First-principles data

1. Hf3ZrC2 (R-3m): r2SCAN+rVV10 shear elastic modulus 70 GPa, Young's modulus (Y) 181 GPa